{"compound": "HfZr2NbN4", "space_group": "#65", "system": "+2.25% (001) biaxial strain", "method": "PBEsol", "distance from niobium to the furthest atom in its first coordination sphere [Å]": 2.338, "strain perpendicular to the (001) plane [%]": -1.514}
{"compound": "GaAl4As5", "space_group": "R3m", "method": "rVV10", "remark": "doubtful: it includes the strain energy of another functional's geometry", "E_form [eV/atom]": -0.4}
{"compound": "SbAlNP", "space_group": "#160", "method": "LDA", "electronic density of states near the Fermi level (within about 0.2 eV) [states/eV per atom]": 0.225, "average electron speed at the Fermi level [10⁵ m/s]": 12.92}
{"compound": "Mn3Co3Sn2", "space_group": "#38", "system": "-2% (001) biaxial strain", "method": "PBE", "distance from cobalt to the furthest atom in its first coordination sphere [Å]": 2.978, "strain perpendicular to the (001) plane [%]": 1.824}
{"compound": "Ti2HfO5", "space_group": "Cm", "system": "-2.4% biaxial strain in the (001) plane", "method": "PBEsol", "lattice constant a [Å]": 9.574, "unit cell dimension b [Å]": 3.858, "lattice constant c [Å]": 9.737, "density [g/cm3]": 6.548, "average nearest-neighbor distance [Å]": 1.939, "smallest first-neighbour distance of oxygen [Å]": 1.840}
{"compound": "NbMoN2", "space_group": "#164", "method": "PBE", "electronic density of states near the Fermi level (within about 0.2 eV) [states/eV per atom]": 0.412, "average electron speed at the Fermi level [10⁵ m/s]": 5.867, "shear modulus (VRH average) [GPa]": 207.0, "Hill-averaged Young's modulus [GPa]": 512.8, "elastic stiffness constant C11 [GPa]": 519.7, "elastic stiffness constant C12 [GPa]": 213.7}
{"compound": "AsP", "system": "sheet", "method": "rSCAN", "electron affinity (EA) [eV]": 4.0}
{"compound": "AuIn4", "space_group": "C2/m", "system": "-1.6% uniaxial strain along [010]", "method": "PET-OMat-S (machine-learned potential)", "average volume per atom [A^3/atom]": 26}
{"compound": "TaN", "space_group": "#194", "system": "at the lattice parameters of HfN", "method": "PBE", "remark": "doubtful", "average electron speed at the Fermi level [10⁵ m/s]": 4.966}
{"compound": "NaP2BiSe6", "space_group": "P21", "system": "-1% biaxial strain in the (001) plane", "method": "PBE", "hole eff. mass (directional harmonic avg.) [m0]": 1.379, "elastic strain energy [meV/atom]": 0.653, "mean biaxial stress (tension positive) [GPa]": -0.356}
{"compound": "ordered VSe0.5S0.5", "space_group": "#187", "method": "MACE-MPA-0 (machine-learned potential)", "remark": "not the ground state; doubtful: it relaxed to a cell whose proportions differ from the given one's by over 8%; without LO-TO splitting", "highest optical phonon frequency at Γ [cm^-1]": 270}
{"compound": "spinel ZnGa2O4", "space_group": "#227", "method": "LDA", "remark": "doubtful: it includes the strain energy of another functional's geometry", "E_form [eV/atom]": -2.1}
{"compound": "SrGa2", "space_group": "#191", "system": "[1-100] axis strained uniaxially by -1.5%", "method": "PET-MAD-S 1.6 (machine-learned potential)", "average volume per atom [A^3/atom]": 25}
{"compound": "GaAlPSb", "space_group": "#156", "method": "HSE06@PBE", "calculated VBM–CBM gap [eV]": 0.9}
{"compound": "ZrNbN2", "space_group": "#156", "method": "LAK", "remark": "doubtful: it includes the strain energy of another functional's geometry", "E_form [eV/atom]": -1.4}
{"compound": "ordered Hf0.5Zr0.5O2", "space_group": "#7", "method": "GW (G₀W₀@PBE)", "calculated smallest direct gap [eV]": 5.745}